Au2MnCa (Fm-3m); r2SCAN meta-GGA; magnetic moment 1.14 Bohr magnetons per atom
FeCrH (Pmma), under biaxial strain of +1.5% in the (100) plane; r2SCAN meta-GGA (remark: doubtful); energy relative to the unstrained structure 6.260 meV/atom
RuTiHf2 (P4/mmm), under biaxial strain of +0.75% in the (001) plane; r2SCAN meta-GGA; unit-cell edge length a 3.248 angstrom; cell length c 6.973 angstrom; mass density 11.42 g/cm3; average distance from each atom to its closest neighbor 2.840 angstrom; distance from hafnium to the closest atom in its first coordination shell 2.795 angstrom; maximum distance from Hf to its first-shell neighbors 3.248 angstrom
CdMgSi2As4 (I-4); DFT (PBEsol); average volume per atom 23.6 Å³/atom